Sn3Ge4S7 (space group C2/m)
functional: PBE
S-site bond length averaged over the 6 nearest neighbours: 2.810 Å

Au-Cu-Sn compound AuCu2Sn (space group Pmmn)
functional: LDA
density of states within about 0.2 eV of the Fermi energy: 0.263 states/eV per atom